| crystal | symmetry | system | functional | result |
|---|---|---|---|---|
| Sr$_{2}$YSbO$_{6}$ | Fm$\bar{3}$m | - | r²SCAN | enthalpy of formation -2.90 eV atom⁻¹ |
| CuGa$_{2}$O$_{4}$ | I4$_{1}$/amd | - | Meep, on r2SCAN+U with the gap of HSE06 | ER of the wire-grid polarizer (WGP) at 365 nm 3.0 dB; wire-grid transmittance T at λ = 365 nm 88 % |
| SnS | Pnma | temperature: 300, carriers: holes, doping: 19 | strained cells' stresses (r2SCAN+rVV10) | longitudinal elastic stiffness given to AMSET 62 GPa |
| Sc$_{5}$Ge$_{3}$ | P6$_{3}$/mcm | - | r²SCAN | enthalpy of formation -0.92 eV atom⁻¹ |